Task: estimate the DFT-r2SCAN result for YCuIn2 (I4/mmm).
Answer: yttrium 4d density of states at the Fermi energy per eV per yttrium atom 0.40, copper 3d density of states at the Fermi energy per eV per copper atom 0.058, indium 5s density of states at the Fermi energy per eV per indium atom 0.053 and indium 5p density of states at the Fermi energy per eV per indium atom 0.23

Q: What does DFT-r2SCAN give for Co3 Ni1 Rh4 (I4/mmm)?
A: The site-resolved magnetic moment (Ni) is 0.96 Bohr magnetons and the site-resolved magnetic moment (Rh) is 0.96 Bohr magnetons.

Task: estimate the r2SCAN+rVV10 shifted to the HSE06 gap result for PbTcO4F (C2/m).
Answer: n (E ∥ b, λ = 589 nm) 2.06, refractive index at 589 nm in a direction 28° from the a axis 2.07 and principal index of refraction at λ = 589 nm with vibration direction 13° from c 2.12

Task: estimate the DFT-r2SCAN result for Sr4Ag2Ga (R-3m).
Answer: E_form -0.25 eV/atom